Sn2Pt2S4TeSe3, sheet by PET-OMat-S (machine-learned potential) => E$_{mix}$ (reference: SnPtS$_2$Se$_2$ and SnPtS$_2$Te$_2$ sheets of the same type) 3.695 meV/atom
Pt$_2$Sn$_2$S$_4$Te$_3$Se, 2D sheet by rev-vdW-DF2 (remark: doubtful: it includes the strain energy of another functional's geometry) => E$_{mix}$ (reference: SnPtS$_2$Se$_2$ and SnPtS$_2$Te$_2$ sheets of the same type) 2.449 meV/atom